First-principles data

wurtzite indium mononitride [P63mc, no. 186], (10-10) facet, thickness t = 15.3 Å by HSEsol -> ionization potential (IP) 5.69 eV